Simulation summary

Calculations on the band of the O-H stretch of weakly hydrogen-bonded OH bonded to Ga (one mode per cell) at the reacting site before the step O-H* + O-SiH2(NHtBu)* → (O)2SiH2* + tBuNH2 (earlier: SiH2(NHtBu)2 binds at O-H and loses NHtBu as tBuNH2) on amorphous InGaZnO4 surface carrying 6.9 × 10¹⁴ OH/cm² (supercell cross-section 1.2 nm²) with r2SCAN+rVV10 (remark: such values missed their lab check in r2SCAN+rVV10; one small patch, and a learned potential made the glass; rough for a hydrogen-bonded group) yield an anharmonic wavenumber (Morse estimate) of 3630 cm-1.
With r2SCAN+rVV10, we obtain for the band of the O-H stretch of hydrogen-bonded OH bonded to Si (one mode per cell) at the reacting site before the step O-HfCl3* + glycol → O-HfCl2(OCH2CH2OH)* + HCl (earlier: HfCl4 binds at O-H and loses Cl as HCl) on α-cristobalite SiO2(101) surface with 4.9 single silanol groups per nm² (supercell cross-section 1.6 nm²) (remark: such values missed their lab check in r2SCAN+rVV10; rough for a hydrogen-bonded group) an anharmonic wavenumber (Morse estimate) of 3417 cm-1.